Calculated properties

[DFT (r2SCAN)] gadolinium oxytelluride in No. 139: magnetization M = 2.80 μ_B/atom
[r2SCAN+SOC] La2CrCu3P4 in No. 115: magnetization M = 0.46 μ_B/atom
[MS-B86bl] CoPt2Ni9 in No. 123: magnetization M = 0.74 μ_B/atom
[WC] CrCu5As in No. 123 (remark: not the ground state): magnetization M = 0.55 μ_B/atom
[DFT-PBEsol] Y5CoHg4 in No. 123: magnetization M = 0.05 μ_B/atom
[DFT-PBEsol] Gd2CN2O2 in P-3m1, -0.8% biaxial strain in the (0001) plane: magnetization M = 2.00 μ_B/atom
[DFT (LDA)] VNbO4 in No. 35, up-up-down spin configuration: magnetization M = 0.09 μ_B/atom
[r2SCAN+rVV10] C10H22MnN4O16P4 in No. 2, at a pressure of 7.5 GPa: magnetization M = 0.09 μ_B/atom
[DFT-PBEsol] V3CoGaTe8 in No. 160 (remark: doubtful: the cell's symmetry or starting geometry may have kept it from a lower structure): magnetization M = 0.37 μ_B/atom
[DFT-PBEsol] FeCoPtPd in No. 47: magnetization M = 1.37 μ_B/atom
[PBEsol+SOC] Ti2MnIr2CoAl2 in P-4m2: magnetization M = 0.00 μ_B/atom
[optB86b-vdW+SOC] HfTiFe4 in No. 164 (remark: doubtful): magnetization M = 0.97 μ_B/atom